First-principles data

DFT (r2SCAN) gives Ti2W2C3 in C2/m a ⟨V_Bader⟩(Ti) of 8.3 Å3, a ⟨V_Bader⟩(W) of 15.0 Å3 and a ⟨V_Bader⟩(C) of 10.7 Å3.

DFT (r2SCAN) gives CuNi2Se4 in Cmmm a ⟨V_Bader⟩(Cu) of 14.3 Å3, a ⟨V_Bader⟩(Ni) of 10.6 Å3 and a ⟨V_Bader⟩(Se) of 22.9 Å3.

r²SCAN+rVV10 predicts that La6EuOsBr12 in P-1 has a ⟨V_Bader⟩(La) of 23.7 Å3, a ⟨V_Bader⟩(Eu) of 21.0 Å3, a ⟨V_Bader⟩(Os) of 37.1 Å3 and a ⟨V_Bader⟩(Br) of 42.4 Å3.

DFT (r2SCAN) predicts that TiTa8 in I4/mmm has a ⟨V_Bader⟩(Ti) of 11.6 Å3 and a ⟨V_Bader⟩(Ta) of 18.7 Å3.

DFT (r2SCAN) predicts that CaHf2Zn9 in R-3m has a ⟨V_Bader⟩(Ca) of 13.6 Å3, a ⟨V_Bader⟩(Hf) of 17.1 Å3 and a ⟨V_Bader⟩(Zn) of 16.6 Å3.

DFT (r2SCAN) predicts that Ti3Zn4 in P63/m has a ⟨V_Bader⟩(Ti) of 12.9 Å3 and a ⟨V_Bader⟩(Zn) of 17.3 Å3.

r²SCAN+rVV10 predicts that Ba5Sb3O in I4/mcm has a ⟨V_Bader⟩(Ba) of 30.2 Å3, a ⟨V_Bader⟩(Sb) of 53.9 Å3 and a ⟨V_Bader⟩(O) of 18.6 Å3.

DFT (r2SCAN) predicts that Zr3TiMn8 in P3m1 has a ⟨V_Bader⟩(Zr) of 15.9 Å3, a ⟨V_Bader⟩(Ti) of 12.7 Å3 and a ⟨V_Bader⟩(Mn) of 16.5 Å3.

DFT (r2SCAN) predicts that barium tetrahydroaluminate in R-3m has a ⟨V_Bader⟩(Ba) of 26.2 Å3, a ⟨V_Bader⟩(Al) of 5.8 Å3 and a ⟨V_Bader⟩(H) of 13.2 Å3.

DFT (r2SCAN) gives BaH2P2O6·2H2O in C2221 a ⟨V_Bader⟩(Ba) of 24.8 Å3, a ⟨V_Bader⟩(H) of 1.7 Å3, a ⟨V_Bader⟩(P) of 5.5 Å3 and a ⟨V_Bader⟩(O) of 17.1 Å3.

DFT (r2SCAN) gives BaMg2Si in P4/nmm a ⟨V_Bader⟩(Ba) of 29.9 Å3, a ⟨V_Bader⟩(Mg) of 18.8 Å3 and a ⟨V_Bader⟩(Si) of 45.3 Å3.

r²SCAN+U gives Rb2CaMnF6 in Fm-3m a ⟨V_Bader⟩(Rb) of 24.7 Å3, a ⟨V_Bader⟩(Ca) of 11.2 Å3, a ⟨V_Bader⟩(Mn) of 9.7 Å3 and a ⟨V_Bader⟩(F) of 15.6 Å3.

DFT (r2SCAN) gives Eu2V2O7 in C2/m a ⟨V_Bader⟩(Eu) of 18.3 Å3, a ⟨V_Bader⟩(V) of 7.8 Å3 and a ⟨V_Bader⟩(O) of 17.1 Å3.

DFT (r2SCAN) predicts that stannite CCoTS has a ⟨V_Bader⟩(Cu) of 13.6 Å3, a ⟨V_Bader⟩(Co) of 13.0 Å3, a ⟨V_Bader⟩(Sn) of 18.7 Å3 and a ⟨V_Bader⟩(S) of 24.0 Å3.

DFT (r2SCAN) gives Dy3Ga5 in Pnma a ⟨V_Bader⟩(Dy) of 17.9 Å3 and a ⟨V_Bader⟩(Ga) of 22.6 Å3.

r²SCAN+rVV10 gives Rb2VS3 in Cmcm a ⟨V_Bader⟩(Rb) of 27.7 Å3, a ⟨V_Bader⟩(V) of 9.8 Å3 and a ⟨V_Bader⟩(S) of 32.7 Å3.